formula	space group	case	functional	remark	result
CuZr	R-3m	-	WC	-	N(E) within ~0.2 eV of EF 1.046 states/eV per atom; average vF 3.967 10⁵ m/s
Pt6GaBi	P4/mmm	-	PW91	-	N(E) within ~0.2 eV of EF 0.492 states/eV per atom
MnRuO3	R3c	biaxial ε∥ = +2%, (0001) plane	RPBE	doubtful	N(E) within ~0.2 eV of EF 0.416 states/eV per atom; spin polarization around the Fermi energy 98.63 %; maximum site-projected spin moment 3.614 μ_B
VCuBr2F	P2/m	-	GGA-PBEsol	-	N(E) within ~0.2 eV of EF 0.542 states/eV per atom; spin polarization around the Fermi energy 99.80 %; maximum site-projected spin moment 1.995 μ_B
ordered Sn0.5Ge0.5	Imm2	-	LDA	doubtful	N(E) within ~0.2 eV of EF 0.122 states/eV per atom
TaWS2Se2	-	2D sheet, uniaxial strain of +1.6% in the sheet plane, transverse to the shortest primitive vector, no Poisson relaxation	r²SCAN	-	N(E) within ~0.2 eV of EF 0.383 states/eV per atom; energy difference ΔE with respect to the unstrained lattice 2.918 meV per atom; uniaxial membrane stress (negative in compression) 1.926 N/m
AgCoSn	I4/mmm	-	GGA-PBEsol	-	N(E) within ~0.2 eV of EF 1.000 states/eV per atom; spin polarization around the Fermi energy -45.35 %; maximum site-projected spin moment 0.509 μ_B
TaTiRu2Rh2Co2	Pmmm	biaxial ε∥ = -1.2%, (001) plane	GGA-PBEsol	-	N(E) within ~0.2 eV of EF 1.065 states/eV per atom; energy difference ΔE with respect to the unstrained lattice 4.937 meV per atom; mean in-plane normal stress in the tension-positive convention -4.751 GPa
ordered Ta0.25Nb0.75N	P-6m2	-0.75% [0001] uniaxial strain	GGA-PBEsol	-	N(E) within ~0.2 eV of EF 0.098 states/eV per atom; energy difference ΔE with respect to the unstrained lattice 1.518 meV per atom; uniaxial stress (+ tensile, − compressive) -5.867 GPa
Te	Pm-3m	biaxial ε∥ = -1%, (001) plane	rSCAN	-	N(E) within ~0.2 eV of EF 0.537 states/eV per atom; average vF 16.09 10⁵ m/s; energy difference ΔE with respect to the unstrained lattice 2.584 meV per atom; mean in-plane normal stress in the tension-positive convention -1.159 GPa
Zr2Ti2VN5	R-3m	-	GGA-PBE	-	N(E) within ~0.2 eV of EF 0.472 states/eV per atom
TaNb2C3	Immm	biaxial ε∥ = +2%, (001) plane	r²SCAN	-	N(E) within ~0.2 eV of EF 0.340 states/eV per atom; energy difference ΔE with respect to the unstrained lattice 17.77 meV per atom; mean in-plane normal stress in the tension-positive convention 12.42 GPa